Relaxed structures from a DFT study of C on Si's site next to Sc on Si's site in SiC (P63mc)

They can include metastable forms and reference structures, such as a clean host or a free molecule. Learned potentials proposed many of the starting structures, and made any amorphous part.

A periodic cell (C201ScSi198, net moment 1 μB), relaxed in DD-r2SCAN (15.1% exact exchange):
400
Lattice="15.3472 0 0 -7.6736 13.291 0 0 0 20.0951" pbc="T T T"
Si -0.002 0.002 0
Si 3.068 0.003 0.003
Si 6.137 0 -0.001
Si 1.532 2.658 -0.001
Si 4.6 2.658 0.002
Si 13.81 2.657 -0.002
Si -3.069 5.314 0
Si -0.001 5.315 -0.001
Si 6.139 5.317 -0.002
Si 9.208 5.316 -0.001
Si -4.604 7.974 -0.001
Si -1.533 7.972 0.003
Si 1.533 7.972 0.002
Si 4.604 7.975 -0.002
Si 7.674 7.975 -0.001
Si -6.139 10.634 -0.001
Si -3.069 10.633 0.001
Si -0.001 10.632 -0.001
Si 6.138 10.633 -0.001
C -0.002 0.003 1.887
C 3.066 0.006 1.891
C 6.134 -0.001 1.884
C 1.529 2.66 1.886
C 4.597 2.658 1.89
C 7.668 2.658 1.881
C 10.736 2.657 1.879
C 13.808 2.656 1.886
C -3.068 5.313 1.887
C -0.001 5.311 1.886
C 3.072 5.318 1.883
C 6.139 5.317 1.883
C 9.208 5.316 1.883
C -4.604 7.974 1.884
C -1.531 7.97 1.891
C 1.531 7.969 1.89
C 4.605 7.975 1.883
C 7.674 7.976 1.884
C -6.139 10.634 1.884
C -3.07 10.633 1.887
C -0.003 10.63 1.884
C 3.066 10.628 1.881
C 6.138 10.633 1.883
C 1.529 13.288 1.879
C 4.599 13.287 1.879
Si -0.005 1.776 2.517
Si 3.058 1.779 2.525
Si 6.134 1.771 2.511
Si 9.201 1.769 2.505
Si 12.269 1.767 2.504
Si -1.534 4.425 2.517
Si 1.537 4.432 2.506
Si 4.606 4.432 2.511
Si 7.674 4.43 2.511
Si 10.741 4.428 2.51
Si -3.07 7.087 2.512
Si 0 7.076 2.525
Si 3.072 7.09 2.511
Si 6.14 7.09 2.511
Si 9.209 7.088 2.512
Si -4.605 9.747 2.512
Si -1.536 9.743 2.516
Si 1.531 9.743 2.511
Si 4.603 9.748 2.511
Si 7.673 9.748 2.512
Si -6.141 12.406 2.512
Si -3.074 12.406 2.516
Si -0.005 12.402 2.511
Si 3.062 12.401 2.505
Si 6.136 12.405 2.51
C -0.008 1.782 4.416
C 3.045 1.79 4.432
C 6.129 1.771 4.401
C 9.193 1.765 4.392
C 12.257 1.761 4.389
C -1.53 4.419 4.416
C 1.55 4.44 4.392
C 4.611 4.434 4.402
C 7.676 4.429 4.401
C 10.744 4.427 4.399
C -3.068 7.086 4.4
C 0.003 7.059 4.432
C 3.075 7.093 4.402
C 6.143 7.091 4.402
C 9.21 7.088 4.402
C -4.605 9.747 4.401
C -1.537 9.737 4.408
C 1.528 9.739 4.401
C 4.604 9.75 4.401
C 7.674 9.749 4.402
C -6.141 12.408 4.399
C -3.08 12.409 4.408
C -0.01 12.399 4.401
C 3.056 12.396 4.392
C 6.136 12.408 4.399
Si 0 0.003 5.018
Si 3.057 0.011 5.029
Si 6.131 -0.001 5.024
Si 13.789 2.645 5.027
Si 1.505 2.699 5.046
Si 4.6 2.663 5.022
Si 7.666 2.656 5.019
Si 10.725 2.65 5.012
Si -3.068 5.315 5.018
Si 0.02 5.271 5.046
Si 3.084 5.325 5.019
Si 6.147 5.32 5.023
Si 9.212 5.315 5.024
Si -4.602 7.974 5.021
Si -1.532 7.959 5.029
Si 1.536 7.969 5.022
Si 4.611 7.981 5.023
Si 7.678 7.978 5.023
Si -6.138 10.636 5.021
Si -3.073 10.631 5.024
Si -0.005 10.627 5.024
Si 3.063 10.628 5.019
Si 6.139 10.637 5.024
Si 1.524 13.286 5.019
Si 4.588 13.28 5.012
C 0.007 0.008 6.892
C 3.042 0.043 6.913
C 6.128 0 6.908
C 13.593 2.532 6.878
C 10.696 2.644 6.886
C 4.604 2.663 6.904
C 7.659 2.655 6.902
C -3.06 5.319 6.892
C 3.106 5.338 6.908
C 6.154 5.322 6.907
C 9.217 5.317 6.909
C -1.511 7.93 6.913
C -4.598 7.977 6.904
C 1.539 7.973 6.904
C 4.616 7.986 6.907
C 7.683 7.98 6.907
C -6.134 10.638 6.904
C -3.071 10.633 6.908
C -0.006 10.624 6.908
C 3.059 10.623 6.902
C 6.143 10.641 6.909
C 1.52 13.283 6.903
C 4.567 13.258 6.886
C 1.444 2.816 6.971
C 0.091 5.16 6.971
Si 13.789 0.802 7.536
Si 4.599 0.893 7.539
Si 7.665 0.884 7.536
Si 10.728 0.878 7.532
Si 9.187 3.542 7.54
Si 3.117 3.583 7.549
Si 6.144 3.551 7.538
Si 12.193 3.567 7.536
Si 1.592 6.225 7.549
Si 4.635 6.221 7.538
Si 7.687 6.209 7.538
Si 10.751 6.21 7.54
Si -3.06 8.847 7.537
Si 0.003 8.853 7.539
Si 3.077 8.862 7.538
Si 6.151 8.87 7.538
Si 9.218 8.866 7.537
Si -4.612 11.534 7.537
Si -1.537 11.518 7.537
Si 1.528 11.513 7.536
Si 4.592 11.502 7.54
Si 7.684 11.523 7.54
Si 1.493 0.943 7.554
Si -1.507 6.138 7.554
C 0.512 3.84 7.667
C 0.389 3.769 9.068
C 13.811 0.692 9.362
C 1.53 0.889 9.428
C 4.607 0.889 9.428
C 7.671 0.886 9.426
C 10.74 0.885 9.42
C 9.177 3.544 9.427
C 3.146 3.562 9.426
C 6.152 3.551 9.425
C 12.109 3.641 9.362
C -1.535 6.198 9.428
C 4.625 6.215 9.426
C 7.68 6.21 9.426
C 10.732 6.237 9.427
C 1.588 6.261 9.426
C -3.065 8.863 9.425
C 0.004 8.862 9.428
C 3.081 8.869 9.425
C 6.148 8.864 9.426
C 9.215 8.865 9.425
C -4.6 11.522 9.425
C -1.533 11.52 9.426
C 1.533 11.517 9.426
C 4.587 11.492 9.427
C 7.697 11.492 9.427
Sc -1.409 2.731 9.835
Si 6.142 -0.001 10.049
Si 9.209 0.001 10.046
Si 1.626 2.66 10.005
Si 10.722 2.667 10.04
Si 6.153 5.322 10.049
Si 9.21 5.319 10.046
Si 12.245 5.328 10.048
Si 0.047 5.395 10.005
Si -1.534 7.98 10.047
Si 4.616 7.985 10.049
Si 7.681 7.979 10.048
Si -3.066 10.635 10.047
Si 0 10.636 10.049
Si 6.141 10.634 10.046
Si -4.6 13.29 10.047
Si 4.601 13.269 10.04
Si 7.667 13.257 10.048
Si 4.644 2.659 10.055
Si 7.671 2.658 10.051
Si 3.102 5.335 10.057
Si -4.606 7.987 10.05
Si 1.555 8.009 10.055
Si -6.129 10.625 10.05
Si 3.068 10.631 10.051
C 3.069 0.003 11.929
C 6.14 0.001 11.932
C 9.208 0 11.931
C 1.527 2.673 11.891
C 4.612 2.66 11.934
C 7.673 2.657 11.935
C 10.741 2.659 11.928
C -3.07 5.321 11.931
C 0.009 5.303 11.891
C 3.08 5.323 11.933
C 6.145 5.319 11.932
C 9.211 5.318 11.931
C -4.601 7.98 11.934
C -1.533 7.974 11.929
C 1.54 7.981 11.934
C 4.609 7.979 11.932
C 7.678 7.978 11.932
C -6.133 10.633 11.934
C -3.068 10.634 11.931
C 0.001 10.634 11.932
C 3.068 10.634 11.935
C 6.142 10.635 11.931
C -7.671 13.289 11.931
C 4.603 13.29 11.928
C -1.527 2.663 12.01
Si 3.069 1.777 12.547
Si 12.293 1.781 12.549
Si 1.54 4.434 12.546
Si 0.003 7.086 12.547
Si -0.013 1.779 12.555
Si 6.144 1.771 12.566
Si 9.213 1.774 12.56
Si -1.536 4.416 12.555
Si 4.613 4.433 12.562
Si 7.679 4.431 12.56
Si 10.746 4.428 12.558
Si -3.07 7.087 12.56
Si 3.076 7.095 12.562
Si 6.144 7.092 12.56
Si 9.212 7.09 12.56
Si -4.602 9.748 12.564
Si -1.533 9.748 12.56
Si 1.536 9.752 12.566
Si 4.607 9.752 12.56
Si 7.676 9.75 12.56
Si -6.14 12.406 12.56
Si -3.068 12.407 12.56
Si 0.002 12.407 12.561
Si 3.073 12.409 12.56
Si 6.138 12.41 12.558
C 3.068 1.777 14.44
C 1.535 4.431 14.439
C 0.003 7.086 14.44
C -1.534 9.747 14.45
C -3.069 12.406 14.45
C 0.014 1.769 14.453
C 6.14 1.772 14.453
C 9.208 1.772 14.451
C 12.271 1.769 14.453
C -1.531 4.445 14.453
C 4.607 4.432 14.45
C 7.676 4.431 14.451
C 10.746 4.431 14.45
C -3.069 7.092 14.45
C 3.072 7.091 14.45
C 6.141 7.09 14.45
C 9.21 7.09 14.451
C -4.602 9.748 14.453
C 1.535 9.748 14.453
C 4.606 9.749 14.451
C 7.675 9.749 14.451
C -6.136 12.404 14.45
C 0 12.405 14.451
C 3.069 12.405 14.451
C 6.14 12.408 14.45
Si 0.003 0.002 15.071
Si 3.069 0.002 15.067
Si 6.139 0 15.072
Si 9.209 0.001 15.07
Si 12.277 0.003 15.07
Si -1.533 2.659 15.054
Si 1.535 2.659 15.069
Si 4.604 2.659 15.068
Si 7.675 2.659 15.071
Si 10.745 2.656 15.07
Si -3.066 5.319 15.071
Si 0 5.317 15.069
Si 3.07 5.317 15.067
Si 6.142 5.318 15.071
Si 9.212 5.316 15.07
Si -4.603 7.976 15.072
Si -1.534 7.973 15.067
Si 1.535 7.975 15.068
Si 4.607 7.977 15.071
Si 7.676 7.977 15.071
Si -6.137 10.634 15.072
Si -3.069 10.634 15.072
Si 0 10.634 15.072
Si 3.07 10.635 15.071
Si 6.141 10.637 15.07
C -1.534 2.659 16.949
C 0 0 16.957
C 3.069 0.003 16.953
C 6.138 0 16.956
C 9.207 0 16.955
C 12.277 -0.001 16.956
C 1.537 2.661 16.955
C 4.603 2.659 16.953
C 7.673 2.659 16.956
C 10.742 2.659 16.956
C -3.07 5.317 16.957
C 0.003 5.317 16.955
C 3.069 5.317 16.953
C 6.14 5.317 16.955
C 9.209 5.317 16.956
C -4.603 7.975 16.957
C -1.533 7.974 16.953
C 1.534 7.974 16.953
C 4.605 7.976 16.955
C 7.675 7.976 16.955
C -6.138 10.634 16.957
C -3.069 10.633 16.957
C -0.001 10.633 16.956
C 3.069 10.632 16.956
C 6.14 10.634 16.956
Si 1.534 0.888 17.582
Si 4.603 0.887 17.583
Si 7.673 0.886 17.583
Si 10.743 0.886 17.582
Si 13.812 0.888 17.58
Si -0.001 3.544 17.58
Si 3.069 3.545 17.583
Si 6.138 3.544 17.583
Si 9.208 3.545 17.583
Si 12.279 3.544 17.58
Si -1.534 6.202 17.582
Si 1.535 6.202 17.583
Si 4.605 6.203 17.581
Si 7.675 6.203 17.583
Si 10.744 6.202 17.584
Si -3.068 8.86 17.584
Si 0 8.86 17.583
Si 3.069 8.86 17.583
Si 6.14 8.862 17.583
Si 9.209 8.862 17.584
Si -4.604 11.521 17.584
Si -1.535 11.519 17.584
Si 1.534 11.519 17.583
Si 4.604 11.519 17.583
Si 7.673 11.52 17.584
C 1.534 0.887 19.475
C 4.602 0.887 19.475
C 7.671 0.886 19.473
C 10.74 0.885 19.472
C 13.811 0.886 19.473
C -0.002 3.544 19.473
C 3.068 3.545 19.475
C 6.135 3.544 19.474
C 9.205 3.545 19.473
C 12.277 3.543 19.473
C -1.535 6.202 19.475
C 1.534 6.201 19.475
C 4.604 6.203 19.472
C 7.673 6.203 19.474
C 10.743 6.202 19.476
C -3.068 8.86 19.476
C 0 8.859 19.475
C 3.067 8.858 19.474
C 6.139 8.861 19.474
C 9.209 8.861 19.474
C -4.604 11.521 19.476
C -1.535 11.519 19.475
C 1.533 11.517 19.473
C 4.603 11.517 19.473
C 7.673 11.52 19.476
Si 9.205 -0.001 20.091
Si 7.67 2.658 20.092
Si 10.74 2.658 20.09
Si 3.07 5.317 20.093
Si 3.068 10.631 20.092
Si 4.602 13.289 20.09

A periodic cell (C201ScSi198, charge -1), relaxed in DD-r2SCAN (15.1% exact exchange):
400
Lattice="15.3472 0 0 -7.6736 13.291 0 0 0 20.0951" pbc="T T T"
Si 0.001 0 0.001
Si 3.07 0 0
Si 6.138 0 -0.002
Si 12.276 0 -0.001
Si -1.536 2.659 0.001
Si 1.536 2.657 0
Si 4.604 2.657 0
Si 7.674 2.658 -0.001
Si 10.742 2.658 -0.002
Si -3.07 5.317 0
Si -0.001 5.317 -0.001
Si 3.07 5.316 -0.001
Si 6.139 5.315 0.001
Si 9.208 5.316 0
Si -4.604 7.976 0.001
Si 1.534 7.975 -0.002
Si 4.604 7.974 0
Si 7.674 7.974 0.001
Si -6.138 10.635 0.002
Si -3.07 10.635 -0.001
Si 3.068 10.633 -0.001
Si 6.138 10.633 -0.001
C 0.001 -0.001 1.887
C 3.07 0.001 1.885
C 6.138 0 1.884
C 9.209 0.001 1.881
C 12.276 0 1.883
C -1.536 2.659 1.884
C 1.536 2.657 1.885
C 4.604 2.657 1.885
C 7.675 2.658 1.883
C 10.742 2.658 1.884
C -3.07 5.317 1.884
C -0.001 5.317 1.882
C 3.07 5.316 1.882
C 6.139 5.315 1.886
C 9.208 5.316 1.885
C -4.604 7.975 1.885
C -1.535 7.975 1.882
C 1.535 7.975 1.883
C 4.604 7.974 1.884
C 7.674 7.974 1.884
C -6.138 10.635 1.888
C -3.069 10.635 1.885
C 0.001 10.632 1.879
C 3.068 10.633 1.884
C 6.137 10.632 1.882
Si 0 1.772 2.514
Si 3.071 1.769 2.521
Si 6.14 1.773 2.513
Si 9.207 1.771 2.515
Si 12.277 1.772 2.514
Si -1.535 4.43 2.513
Si 1.535 4.431 2.511
Si 4.604 4.429 2.515
Si 7.674 4.428 2.517
Si 10.743 4.43 2.514
Si -3.069 7.089 2.514
Si 0 7.089 2.512
Si 3.069 7.088 2.514
Si 6.139 7.088 2.514
Si 9.209 7.089 2.515
Si -4.602 9.748 2.517
Si -1.533 9.748 2.512
Si 1.533 9.747 2.515
Si 4.603 9.746 2.513
Si 7.673 9.747 2.512
Si -6.134 12.408 2.523
Si -3.073 12.407 2.519
Si 0.002 12.403 2.509
Si 3.068 12.405 2.514
Si 6.137 12.404 2.511
C -0.001 1.773 4.4
C 3.071 1.77 4.414
C 6.141 1.772 4.4
C 9.208 1.771 4.406
C 12.277 1.772 4.403
C -1.535 4.43 4.403
C 1.534 4.434 4.396
C 4.605 4.428 4.404
C 7.674 4.426 4.409
C 10.743 4.43 4.404
C -3.069 7.089 4.403
C 0 7.089 4.4
C 3.068 7.087 4.404
C 6.138 7.087 4.402
C 9.209 7.089 4.406
C -4.6 9.749 4.407
C -1.531 9.747 4.399
C 1.532 9.747 4.406
C 4.602 9.745 4.402
C 7.671 9.746 4.398
C -6.132 12.41 4.417
C -3.072 12.408 4.41
C 0.005 12.402 4.394
C 3.066 12.405 4.405
C 6.134 12.402 4.397
Si 9.204 -0.001 5.032
Si -1.534 2.658 5.027
Si 1.534 2.663 5.021
Si 4.608 2.655 5.033
Si 7.673 2.651 5.037
Si 10.743 2.657 5.027
Si -3.069 5.317 5.026
Si 0 5.318 5.023
Si 3.069 5.314 5.027
Si 6.139 5.315 5.027
Si 9.209 5.315 5.029
Si -4.602 7.978 5.03
Si -1.533 7.976 5.024
Si 1.533 7.974 5.027
Si 4.603 7.973 5.025
Si 7.672 7.975 5.025
Si -3.06 10.636 5.031
Si -0.003 10.636 5.032
Si 3.068 10.632 5.026
Si 6.137 10.632 5.024
Si 9.205 10.632 5.024
Si -1.527 13.289 5.011
Si 4.601 13.29 5.025
Si 7.668 13.289 5.022
Si 3.077 0.005 5.071
C 9.202 0 6.919
C 7.673 2.645 6.927
C -1.536 2.658 6.91
C 1.532 2.672 6.89
C 4.615 2.655 6.913
C 10.742 2.657 6.908
C -3.069 5.318 6.908
C -0.002 5.321 6.904
C 3.07 5.31 6.911
C 6.141 5.317 6.908
C 9.209 5.314 6.913
C -4.601 7.979 6.914
C -1.532 7.976 6.904
C 1.533 7.975 6.911
C 4.602 7.971 6.908
C 7.671 7.972 6.906
C -3.048 10.637 6.907
C -0.004 10.64 6.921
C 3.068 10.631 6.908
C 6.134 10.63 6.906
C 9.197 10.625 6.893
C -1.511 13.284 6.868
C 4.595 13.289 6.907
C 7.657 13.285 6.891
C 3.084 0.009 6.989
Si 1.491 0.911 7.54
Si 10.734 0.884 7.539
Si 13.803 0.883 7.542
Si 3.075 3.528 7.536
Si 6.143 3.548 7.549
Si 9.206 3.537 7.541
Si 12.276 3.545 7.538
Si -0.001 3.55 7.54
Si -1.533 6.207 7.537
Si 1.535 6.2 7.538
Si 4.604 6.198 7.538
Si 7.673 6.202 7.539
Si 10.744 6.205 7.54
Si -3.059 8.869 7.543
Si -0.003 8.868 7.539
Si 3.068 8.859 7.538
Si 6.137 8.859 7.538
Si 9.203 8.859 7.542
Si -4.605 11.474 7.544
Si 1.536 11.518 7.544
Si 4.601 11.518 7.538
Si 7.672 11.519 7.534
Si 4.7 0.888 7.579
Si 7.652 0.863 7.571
Si -1.531 11.56 7.563
C 4.999 0.889 9.424
C 10.705 0.886 9.427
C 13.754 0.884 9.429
C 1.328 0.996 9.353
C 3.092 3.492 9.424
C 9.197 3.521 9.428
C 12.268 3.548 9.427
C -0.021 3.583 9.429
C 6.164 3.582 9.434
C -1.536 6.211 9.426
C 1.538 6.2 9.428
C 4.604 6.197 9.428
C 7.674 6.201 9.427
C 10.743 6.203 9.428
C 9.185 8.828 9.429
C -3.031 8.866 9.429
C -0.011 8.89 9.427
C 3.068 8.858 9.427
C 6.133 8.856 9.427
C -4.613 11.299 9.359
C 1.543 11.513 9.431
C 4.597 11.516 9.427
C 7.667 11.517 9.423
C 7.565 0.785 9.498
C -1.524 11.723 9.483
Sc 3.114 0.022 9.935
C 6.2 0.036 10.028
Si 15.309 0.014 10.038
Si 4.686 2.622 10.047
Si 1.5 2.667 10.039
Si 10.736 2.655 10.047
Si 13.804 2.661 10.044
Si -3.07 5.32 10.046
Si -0.009 5.331 10.049
Si 3.078 5.29 10.045
Si 9.203 5.309 10.046
Si -4.598 7.988 10.043
Si -1.528 7.977 10.049
Si 1.531 7.983 10.046
Si 4.6 7.97 10.048
Si 7.667 7.962 10.049
Si 3.069 10.628 10.049
Si 6.137 10.632 10.046
Si 9.203 10.603 10.04
Si -3.055 10.661 10.045
Si 4.57 13.289 10.049
Si 7.652 2.625 10.052
Si 6.147 5.326 10.052
Si -0.014 10.684 10.051
Si 1.507 13.276 10.058
C 6.152 0.009 11.722
C 15.339 0 11.932
C 1.53 2.662 11.932
C 4.608 2.66 11.932
C 7.678 2.661 11.93
C 10.743 2.659 11.931
C 13.81 2.659 11.931
C -3.07 5.319 11.932
C -0.002 5.322 11.935
C 3.07 5.311 11.93
C 6.139 5.32 11.935
C 9.208 5.317 11.93
C -4.603 7.979 11.93
C -1.532 7.976 11.934
C 1.533 7.975 11.931
C 4.602 7.973 11.933
C 7.669 7.973 11.935
C -3.068 10.636 11.929
C 0.001 10.634 11.929
C 3.069 10.63 11.933
C 6.136 10.631 11.932
C 9.203 10.632 11.932
C 1.541 13.288 11.935
C 4.596 13.289 11.934
C 3.062 0.005 12.076
Si 6.14 1.754 12.507
Si -3.062 12.426 12.513
Si -0.017 12.418 12.506
Si 0.001 1.77 12.557
Si 3.068 1.766 12.569
Si 9.208 1.771 12.555
Si 12.277 1.771 12.558
Si -1.535 4.431 12.558
Si 1.532 4.427 12.558
Si 4.607 4.425 12.557
Si 7.673 4.43 12.556
Si 10.743 4.431 12.557
Si -3.069 7.093 12.557
Si -0.001 7.091 12.562
Si 3.068 7.085 12.555
Si 6.138 7.088 12.563
Si 9.209 7.092 12.555
Si 1.533 9.749 12.556
Si 4.604 9.745 12.559
Si 7.675 9.748 12.559
Si -4.605 9.757 12.554
Si -1.538 9.752 12.553
Si -6.135 12.41 12.569
Si 3.067 12.402 12.562
Si 6.137 12.406 12.558
C 6.139 1.757 14.42
C 9.21 1.773 14.445
C 4.606 4.432 14.449
C 7.673 4.43 14.448
C 10.743 4.431 14.449
C -3.07 7.09 14.449
C 3.068 7.088 14.448
C 9.209 7.09 14.448
C -1.534 9.745 14.445
C 1.534 9.748 14.448
C -4.604 9.752 14.449
C -3.041 12.407 14.432
C -0.011 12.413 14.417
C 0 1.772 14.453
C 3.067 1.793 14.465
C 12.277 1.772 14.45
C -1.536 4.431 14.451
C 1.533 4.434 14.452
C 0 7.09 14.452
C 6.138 7.089 14.453
C 4.603 9.746 14.451
C 7.671 9.745 14.452
C -6.154 12.397 14.467
C 3.067 12.403 14.452
C 6.134 12.404 14.452
Si 3.074 0.002 15.041
Si 6.141 -0.001 15.064
Si 9.202 0 15.055
Si 12.276 -0.001 15.07
Si -1.534 2.657 15.07
Si 1.534 2.662 15.074
Si 4.606 2.656 15.061
Si 7.669 2.652 15.055
Si 10.743 2.658 15.067
Si -3.07 5.318 15.069
Si 0 5.317 15.07
Si 3.07 5.315 15.068
Si 6.138 5.316 15.069
Si 9.208 5.317 15.068
Si -4.604 7.98 15.067
Si -1.535 7.977 15.067
Si 1.534 7.976 15.068
Si 4.603 7.974 15.07
Si 7.673 7.975 15.07
Si -3.064 10.641 15.058
Si -0.004 10.639 15.054
Si 3.068 10.632 15.069
Si 6.138 10.633 15.07
Si 9.205 10.634 15.074
Si 7.671 13.289 15.075
C 3.073 -0.001 16.943
C 9.205 -0.001 16.946
C 7.671 2.657 16.946
C -3.069 10.635 16.949
C -0.001 10.637 16.945
C 6.141 0.002 16.952
C 12.277 0 16.956
C 15.344 0.001 16.96
C -1.536 2.659 16.957
C 1.532 2.66 16.96
C 4.61 2.658 16.951
C 10.742 2.659 16.953
C -3.07 5.317 16.955
C -0.001 5.317 16.956
C 3.07 5.316 16.955
C 6.139 5.316 16.955
C 9.208 5.317 16.954
C -4.605 7.976 16.955
C -1.536 7.976 16.954
C 1.535 7.975 16.954
C 4.603 7.974 16.956
C 7.674 7.974 16.956
C 3.069 10.633 16.955
C 6.138 10.633 16.956
C 9.208 10.63 16.96
Si 1.537 0.884 17.578
Si 4.604 0.885 17.577
Si 7.672 0.887 17.579
Si 10.74 0.886 17.578
Si 13.812 0.887 17.586
Si -0.001 3.544 17.585
Si 3.071 3.542 17.58
Si 6.14 3.543 17.581
Si 9.206 3.544 17.578
Si 12.277 3.545 17.582
Si -1.535 6.204 17.582
Si 1.535 6.202 17.582
Si 4.604 6.202 17.583
Si 7.673 6.203 17.583
Si 10.742 6.204 17.582
Si -3.07 8.864 17.58
Si -0.001 8.864 17.577
Si 3.069 8.861 17.583
Si 6.139 8.861 17.583
Si 9.208 8.861 17.585
Si -4.604 11.522 17.578
Si -1.536 11.521 17.578
Si 1.533 11.52 17.578
Si 4.603 11.519 17.583
Si 7.674 11.519 17.585
C 1.536 0.885 19.472
C 4.604 0.886 19.471
C 7.674 0.887 19.472
C 10.742 0.886 19.47
C 13.812 0.886 19.477
C 0 3.544 19.476
C 3.071 3.544 19.472
C 6.14 3.544 19.474
C 9.207 3.544 19.471
C 12.277 3.545 19.474
C -1.536 6.203 19.473
C 1.535 6.203 19.473
C 4.605 6.202 19.474
C 7.674 6.202 19.474
C 10.742 6.203 19.474
C -3.07 8.862 19.473
C 0 8.862 19.47
C 3.069 8.861 19.474
C 6.139 8.86 19.474
C 9.208 8.861 19.477
C -4.604 11.52 19.472
C -1.535 11.519 19.471
C 1.534 11.52 19.47
C 4.603 11.519 19.474
C 7.673 11.519 19.476
Si 9.208 0.001 20.092
Si -1.535 7.976 20.093
Si 0 10.633 20.091
